{"formula": "Y₃Sc₂SiTe₅", "sg": "C2/m", "case": "-1.6% biaxial strain in the (010) plane", "xc": "DFT-LDA", "density of states within about 0.4 eV of the Fermi energy [states/eV per atom]": 0.297}